CdHg3Se4 [Cm, No. 8]
functional: HSE06
remark: doubtful: it includes the strain energy of another functional's geometry
formation energy referenced to the P63mc phases of CdSe and HgSe: 2.967 meV atom⁻¹